DFT results

With rev-vdW-DF2, we obtain for atomic F on the Al/Co-terminated CoAl(110) surface (1.5 F atoms/nm², most stable site) a Δz of F from the topmost clean-surface atoms (positive outward) of 1.43 Å, a F–Al nearest-neighbour distance of 1.80 Å, a F–Co nearest-neighbour distance of 2.11 Å and a Bader effective charge of F of -0.84 e.
With r2SCAN+rVV10, we obtain for an O atom (in C4H8O; bonded to C, and to Si of the surface) of reacted butanal (turned into C5H11O (with CH3 from the slab, on Si)) on α-cristobalite SiO₂(101) with OSiMe3 and OH coverages of 2.4 and 2.4 nm⁻² (coverage 0.61 per nm²) (remark: one of several forms of this termination; other products may be lower) a bond length d(O-C) of 1.43 Å, an O(adsorbate)-Si(surface) bond distance of 1.64 Å and a vertical offset Δz from the highest non-H atom of the pre-adsorption surface of -0.3 Å.